Simulation summary

At the r2SCAN meta-GGA level, intermetallic Sr3Au3In8 (space group C2/m, monoclinic) shows a calculated electronic band gap of 0.00 eV.

At the r2SCAN meta-GGA level, the strontium silver germanide Sr2AgGe2 (space group C2/m, monoclinic) shows an electron occupation of the 4d subshell per silver atom of 9.8, an occupied Ag 4d band center relative to the Fermi level of -5.01 eV, an electron occupation of the 4s subshell per germanium atom of 1.6, an occupied Ge 4s band center relative to the Fermi level of -8.12 eV, an electron occupation of the 4p subshell per germanium atom of 3.6 and an occupied Ge 4p band center relative to the Fermi level of -1.85 eV.

According to r2SCAN+U, the lithium vanadium oxide Li6V5O12 (space group P1, triclinic) has a minimum V–O interatomic distance of 1.80 Å and a minimum Li–O interatomic distance of 1.91 Å.

At the r2SCAN meta-GGA level, MoHoO4Cl (space group C2/m, monoclinic) shows an electron occupation of the 3p subshell per chlorine atom of 5.5 and a band center ε_3p − E_VBM of occupied Cl states of -1.08 eV.

According to r2SCAN meta-GGA, intermetallic CaCu2Al9 (space group I4_1/amd, tetragonal) has a Ca 3d contribution to N(E_F) in states per eV per Ca atom of 0.34, a Cu 3d contribution to N(E_F) in states per eV per Cu atom of 0.10 and an Al 3p contribution to N(E_F) in states per eV per Al atom of 0.26.

At the r2SCAN+rVV10 level, intermetallic CsGa2Bi2 (space group I4/mmm, tetragonal) shows an occupied Bi 6s band center relative to the Fermi level of -10.92 eV, an electron occupation of the 6p subshell per bismuth atom of 3.5 and an occupied Bi 6p band center relative to the Fermi level of -2.70 eV.

According to r2SCAN+rVV10, the potassium barium uranium telluride K3Ba2UTe6 (space group C2/m, monoclinic) has an electron occupation of the 3p subshell per potassium atom of 6.0, a band center ε_3p − E_VBM of occupied K states of -13.42 eV, an electron occupation of the 5p subshell per barium atom of 6.0, a band center ε_5p − E_VBM of occupied Ba states of -12.52 eV, an electron occupation of the 6d subshell per uranium atom of 2.6 and an electron occupation of the 5f subshell per uranium atom of 2.9.

At the r2SCAN+rVV10 level, TlKGe2Cl6 (space group C2/c, monoclinic) shows a germanium electric field gradient (V_zz) of -10.2 ×10²¹ V/m², an EFG asymmetry parameter η at the Ge site of 0.34, a size of the Ge NMR quadrupolar coupling C_Q of 48.4 MHz and a highest nuclear quadrupole resonance frequency of germanium of 7.99 MHz.

At the r2SCAN+rVV10 level, the 121Sb Mössbauer spectrum of potassium magnesium antimonide KMgSb (space group P4/nmm, tetragonal) shows a δ(Sb) relative to InSb of 1.25 mm/s, an eQV_zz(Sb) of -0.60 mm/s, an antimony electric field gradient (V_zz) of 1.37 ×10²¹ V/m² and an EFG asymmetry parameter η at the Sb site of 0.00.

According to r2SCAN meta-GGA, intermetallic Mg4Ag3Ga4 (space group C2/m, monoclinic) has a real part of the dielectric constant at a wavelength of 633 nm of -17 and an optical dielectric constant (imaginary part, 633 nm) of 26.

According to r2SCAN+rVV10, plutonium monoantimonide (space group P4/mmm, tetragonal) has a volume-normalised absorption cross-section of a small spherical particle in water over 400–700 nm of 15 μm²/μm³ and a volume-normalised absorption cross-section of a small spherical particle in water over 700–1350 nm of 4.5 μm²/μm³.

At the r2SCAN meta-GGA level, intermetallic TiV2Fe3 (space group P4/mmm, tetragonal) shows a local magnetic moment on Ti of -0.82 μB and a local magnetic moment on V of -1.41 μB.

At the r2SCAN+rVV10 level, the strontium erbium copper telluride SrErCuTe3 (space group Cmcm, orthorhombic) shows a strontium electric field gradient (V_zz) of -2.31 ×10²¹ V/m², an EFG asymmetry parameter η at the Sr site of 0.43, a size of the Sr NMR quadrupolar coupling C_Q of 17.0 MHz, a highest nuclear quadrupole resonance frequency of strontium of 2.79 MHz, a copper electric field gradient (V_zz) of 0.72 ×10²¹ V/m² and an EFG asymmetry parameter η at the Cu site of 0.55.

At the r2SCAN meta-GGA level, LiTl2Pu3O12 (space group R-3m) shows an electron effective mass m* of 2.80 m₀.

According to r2SCAN+rVV10 shifted to the HSE06 gap, Pb2CuO2H2Cl3 (space group I4_1/acd, tetragonal) has a long-wavelength refractive index of 2.02, a clamped-ion dielectric permittivity ε(∞) of 4.09, a refractive index at 589 nm of 2.08, a birefringence in the long-wavelength limit of 0.009, a birefringence at a wavelength of 589 nm of 0.013 and an Abbe number of 22.

At the r2SCAN meta-GGA level, Mg3Si9B36C (space group R3m, rhombohedral) shows an electron effective mass m* of 0.43 m₀.

According to r2SCAN+rVV10, C16H19FO (space group P21) has an average net Bader charge per C atom of 0.08 e, an average net Bader charge per H atom of 0.03 e, an average net Bader charge per O atom of -1.22 e and an average net Bader charge per F atom of -0.68 e.

According to r2SCAN meta-GGA, the strontium zirconium iridium oxide Sr2ZrIrO6 (space group I4/m, tetragonal) has a volume-normalised absorption cross-section of a small spherical particle in water over 400–700 nm of 1.5 μm²/μm³ and a volume-normalised absorption cross-section of a small spherical particle in water over 700–1350 nm of 1.2 μm²/μm³.

According to r2SCAN+U, SrMn3P4O14 (space group P2_1/c, monoclinic) has a net magnetization of 0.23 μB/atom.

According to r2SCAN meta-GGA, the magnesium aluminum oxide Mg5Al7O16 (space group P2/m, monoclinic) has an average net Bader charge per Mg atom of 1.75 e, an average net Bader charge per Al atom of 2.59 e and an average net Bader charge per O atom of -1.68 e.

According to r2SCAN+rVV10, the barium scandium tantalum selenide Ba2ScTaSe6 (space group R-3m, rhombohedral) has a reflectance dip wavelength of 470 nm and a reflectivity at the dip of 23 %.

According to r2SCAN meta-GGA, intermetallic Y3Co7Ga2 (space group R-3m, rhombohedral) has an average net Bader charge per Y atom of 1.55 e, an average net Bader charge per Co atom of -0.60 e and an average net Bader charge per Ga atom of -0.23 e.

According to r2SCAN shifted to the HSE06 gap, the radium scandium fluoride RaScF5 (space group Cmcm, orthorhombic) has a long-wavelength refractive index of 1.59, a clamped-ion dielectric permittivity ε(∞) of 2.52, a refractive index at 589 nm of 1.60, a birefringence in the long-wavelength limit of 0.035, a birefringence at a wavelength of 589 nm of 0.036 and an Abbe number of 84.

At the r2SCAN+rVV10 level, CsSrTaS4 (space group P21/m) shows an electron effective mass along b of 0.74 m₀, an electron effective mass m_e* at 12° from c of 2.0 m₀ and an effective electron mass at 12° to the a* axis of 4.3 m₀.

According to r2SCAN meta-GGA, intermetallic Mg5Ir2AgIn2 (space group P4/mbm, tetragonal) has an electron occupation of the 5d subshell per iridium atom of 8.6, an occupied Ir 5d band center relative to the Fermi level of -2.56 eV, an electron occupation of the 4d subshell per silver atom of 9.9, an occupied Ag 4d band center relative to the Fermi level of -5.22 eV, an electron occupation of the 5s subshell per indium atom of 1.5 and an occupied In 5s band center relative to the Fermi level of -6.06 eV.

According to r2SCAN meta-GGA, Zr4GeSb (space group P4/mcc, tetragonal) has an incompressibility of 120 GPa.

At the r2SCAN+rVV10 level, the vanadium telluride V2Te3 (space group C2/m, monoclinic) shows an electron occupation of the 3d subshell per vanadium atom of 3.9, a band center ε_3d − E_VBM of occupied V states of -1.69 eV, an electron occupation of the 5s subshell per tellurium atom of 1.8, a band center ε_5s − E_VBM of occupied Te states of -11.30 eV, an electron occupation of the 5p subshell per tellurium atom of 4.3 and a band center ε_5p − E_VBM of occupied Te states of -2.93 eV.

According to HSE06 hybrid DFT, Fr2AgCl7 (space group I4/mmm) has a calculated min. direct gap of 1.79 eV, a calculated band-gap energy (incl. SOC) of 1.72 eV and a calculated SOC-corrected minimum direct gap of 1.78 eV.

According to r2SCAN meta-GGA, the manganese nickel zinc nitride Mn2NiZnN (space group P4/mmm, tetragonal) has a Mn 3d contribution to N(E_F) in states per eV per Mn atom of 0.58, a Ni 3d contribution to N(E_F) in states per eV per Ni atom of 0.53, a Zn 3d contribution to N(E_F) in states per eV per Zn atom of 0.009 and a N 2p contribution to N(E_F) in states per eV per N atom of 0.082.

According to r2SCAN meta-GGA, intermetallic CaAgZnGa2 (space group I-4m2, tetragonal) has a volume of 19.7 Å³/atom.

At the r2SCAN+U level, the strontium manganese rhenium oxide Sr2MnReO6 (space group P2_1/c, monoclinic) shows a density of states at the Fermi energy including spin-orbit interaction of 0.16 per eV per atom.

According to r2SCAN+rVV10, GaCuTeSe (space group I2_12_12_1, orthorhombic) has a copper electric field gradient (V_zz) of -0.64 ×10²¹ V/m², an EFG asymmetry parameter η at the Cu site of 0.90, a size of the Cu NMR quadrupolar coupling C_Q of 3.40 MHz, a highest nuclear quadrupole resonance frequency of copper of 1.92 MHz, a gallium electric field gradient (V_zz) of -1.20 ×10²¹ V/m² and an EFG asymmetry parameter η at the Ga site of 0.75.